Simulation summary

Calculations on Co3Al2Si [No. 123] with MACE-MPA-0 (machine-learned potential) yield a C44 of 138.4 GPa, a Voigt-Reuss-Hill Poisson ratio ν_VRH of 0.284, an aggregate compressional wave velocity VP of 7.295 km/s, a polycrystalline shear wave velocity of 4.004 km/s and a θD from the mean sound velocity of 594.3 K.